Calculated properties

* ordered Ba0.5Ca0.5RuO3 (space group I-42m): SCAN net magnetization 0.00 μB per atom
* Ga4Al4NP7 (space group Cm): rev-vdW-DF2 (remark: doubtful: it includes the strain energy of another functional's geometry) formation enthalpy -0.50 eV/atom
* MoFe2Al (space group I4/mmm), -3% biaxial strain in the (001) plane: GGA-PBE electronic density of states near the Fermi level (within about 0.4 eV) 0.770 states/eV per atom, max. atomic spin moment ms 1.042 μ_B, elastic strain energy 25.14 meV atom⁻¹, average in-plane stress (tensile positive) -9.497 GPa
* Hf3Sn3P5N3 (space group P-6): vdW-DF (remark: doubtful: it includes the strain energy of another functional's geometry) formation enthalpy -0.35 eV/atom